Computed values

surface reaction Ir(CH2CHCH2)3_ads → Ir(CH2CHCH2)2(CH2CHCH)_ads + H_ads on Ir(111) with 1.9 × 10¹⁴ cm⁻² of preadsorbed CH2CHCH2, 1.61 nm² cell
functional: rev-vdW-DF2
C–H distance in the transition state, breaking bond: 1.45 angstrom
rigid-slab imaginary frequency at the first-order saddle point, given as a positive number: 560 cm⁻¹
net QTAIM charge on the adsorbate in the transition state: -0.10 e
change in forward activation energy on including zero-point energy: -0.07 eV